First-principles data

## B2Hf (P6/mmm, hexagonal), carbon hopping between interstitial positions, rate-limiting transition state for 3D diffusion, C with 2 B and 2 Hf neighbors
DFT-r2SCAN results
net Bader charge of carbon: -1.81 e
carbon atomic volume V from Bader partitioning: 9.2 Å³

## TiN(111)/Hf0.5Zr0.5O2/TiN(111) heterostructure with an orthorhombic Hf0.5Zr0.5O2 layer, N atom (bonded to 3 Ti at 2.13 to 2.16 Å and 2 Zr at 2.17 to 2.28 Å; 2.9 Å from the defect's centre; 1.3 Å outside the electrode's outer plane that the polarization points towards) at F on O's site (1.1 Å outside the electrode's outer plane that the polarization points towards) in a stack
LAK ΔSCF on r2SCAN geometries results
remark: atoms' shifts narrowly missed their lab check; one small model of the interface; includes a wider rearrangement of the stack; atoms move off their sites; the stack's own moments are left out
N 1s core-level shift (CLS) referenced to the same atom in the defect-free cell: -0.61 eV

## aqueous reaction of [GeF4-F]⁻ with H2O, aided by HF, that breaks the Ge–F bond, 3 extra explicit H2O, [etchant] = 1 M, associative pathway
PBE0-D3(BJ)/SMD//B3LYP-D4 results
remark: this method missed its lab check; the change with temperature is unreliable
common logarithm of the transition-state theory (TST) rate per bond per second in 1 molar etchant at 80 °C: 2.9

## α-Al2O3, iron interstitial, q = +1, S = 3/2, without phonon–carrier scattering, orientational average
PBEsol (partly with r2SCAN force constants) + T-matrix and Boltzmann transport results
remark: the same calculation in r2SCAN missed its lab check on dopants that give free carriers; the defect's scattering is probably a little low; leaves out scattering by the defect's spin or reorientation; sensitive to a small gap between the defect's levels
critical defect concentration for a 10% drop in κ_L at room temperature: 2.2e+19 per cm³
critical defect concentration for a 50% drop in κ_L at room temperature: 3.5e+20 per cm³

## gas-phase dissociative ionization e⁻ + ScCl2(NMe2) → ScCl2 + NMe2⁺ (rearranged) + 2 e⁻
B2GP-PLYP-D3(BJ)//ωB97X-D3(BJ) results
remark: not checked against measurements
thermodynamic threshold energy at 0 K: 9.85 eV

## a single Ir adatom at an A step (with a square microfacet) of Re(0001)
r2SCAN+rVV10 results
remark: this method missed its lab check on metal adatoms
adatom adsorption energy at the lower step edge, referenced to the isolated atom (negative if bound): -8.250 eV

## 4H-SiC (P63mc), Mg on Si's site next to P on C's site, 4H polytype, charge 0, spin 1/2, on the quasi-cubic site of C and the quasi-cubic site of Si, about Cs symmetry, nucleus: C with 4 Si at 1.88 to 1.90 Å, 2.83 Å from the atom with the most spin, mean of 2 alike
r2SCAN on HSE06 geometries results
spin density integrated over the atom's Voronoi cell: 0.061 electrons

## cleavage of the MgCl–NiPr2 bond in gas-phase MgCl(NiPr2)
PBE0-D3(BJ)//ωB97X-D3(BJ) results
remark: not checked against measurements
dissociation energy at 0 K: 2.89 eV

## MgSe4Zn3 (P-43m, cubic), carbon-for-magnesium substitution, ordered phase of the alloy
DFT-r2SCAN results
Bader charge of the C atom in charge state +2: -0.41 e
Bader charge of the C atom in charge state +1: -0.46 e
Bader charge of the C atom in charge state 0: -0.86 e
Bader charge of the C atom in charge state -1: -0.83 e

## HfSiO4 in non-crystalline form, reaction Hf-O + H2S → Hf-SH + H-O of one molecule with one Hf-O bond, at one 2 Å bond picked for a low transition state, with the attacked Hf bonded to 6 O, and the leaving O to 1 Si and 1 Hf at an angle of 164° to the bond, in the product
r2SCAN+rVV10 results
remark: a learned potential made the glass; other bonds change too; the attacked bond doesn't fully break
net atomic charge on the attacked Hf (Bader): 2.62 e
QTAIM charge of the leaving O atom: -1.46 e
Bader charge of the sulfur from the molecule: -0.53 e
Bader charge of the transferred hydrogen: 0.65 e

## cubic AsB, silver-for-boron substitution
DFT-r2SCAN results
remark: the spin is unsure; this charge state isn't settled
local magnetic moment on the Ag atom in charge state +1, within its PAW sphere: 0.14 μB

## a-In–Ga–Zn–O with cation ratio In:Ga:Zn = 1:2:1, O atom (bonded to 2 Ga and 1 Zn; 3.03 Å from the defect) at an O vacancy holding one H (charge +1; as H on metal; the missing O was bonded to 1 In, 1 Ga and 1 Zn; nearest metals Zn at 2.0 Å, Ga at 2.0 Å, In at 2.9 Å, Ga at 3.1 Å and Ga at 3.2 Å)
DFT-r2SCAN results
remark: such values missed their lab check; a learned potential made the glass
C_Q (e²qQ/h) of ¹⁷O: 4.80 MHz
η_Q: 0.45